DFT results

Crystal & Space group & Functional & Remark & Result & experiment \\
\hline
Na6MoAs4 & P6_3mc & r²SCAN+rVV10 & - & calculated minimum vertical gap between the valence and conduction bands 1.04 eV & - \\
monoclinic MnSb2S4 & - & HSE06 & - & calculated minimum vertical gap between the valence and conduction bands 2.07 eV; calculated electronic band gap Eg with SOC included 1.77 eV & MnSb2S4 (phase not stated): band gap 1.0 eV (600 to 750 K, thermal gap, electrical conductivity) \\
BaAg(SeO3)2 & C2/c & r2SCAN & - & calculated minimum vertical gap between the valence and conduction bands 0.93 eV & - \\
HoMn2O5 & Pbam & HSE06 & 4f levels left out & calculated minimum vertical gap between the valence and conduction bands 3.11 eV & - \\
GeOSe & Cc & HSE06 & - & calculated minimum vertical gap between the valence and conduction bands 3.44 eV; calculated electronic band gap Eg with SOC included 2.80 eV & - \\
Sr(OH)2 & Pnma & HSE06 & - & calculated minimum vertical gap between the valence and conduction bands 6.08 eV; calculated electronic band gap Eg with SOC included 5.92 eV & - \\
U2Np3O10 & P-1 & HSE06 & - & calculated minimum vertical gap between the valence and conduction bands 1.97 eV & - \\
CsLuS2 & R-3m & HSE06 & - & calculated minimum vertical gap between the valence and conduction bands 3.75 eV; calculated electronic band gap Eg with SOC included 2.90 eV & - \\